Calculated properties

| Formula | Space group | Method | Remark | Result |
|---|---|---|---|---|
| MnFePtPd | Cmmm | PBEsol | doubtful | volumetric mass density 12.42 g/cm^3 |
| Sb2AlP3 | P-6m2 | PBE | - | volumetric mass density 3.953 g/cm^3; average nearest-neighbor distance ⟨dNN⟩ 2.574 Å; a-axis lattice constant 4.522 Å; cell parameter along the c axis 8.620 Å; Al-site bond length averaged over the 5 nearest neighbours 2.579 Å |
| InCu2GaO4 | C2/m | PBEsol | - | volumetric mass density 6.335 g/cm^3; average nearest-neighbor distance ⟨dNN⟩ 1.894 Å; a-axis lattice constant 11.61 Å; b-axis lattice constant 3.131 Å; cell parameter along the c axis 5.476 Å; angle β between the conventional lattice vectors a and c 98.56 ° |
| Hf2TaZrN4 | R-3m | PBEsol | - | volumetric mass density 12.68 g/cm^3; average nearest-neighbor distance ⟨dNN⟩ 2.224 Å; a-axis lattice constant 3.166 Å; cell parameter along the c axis 31.01 Å; Hf-site bond length averaged over the 6 nearest neighbours 2.223 Å |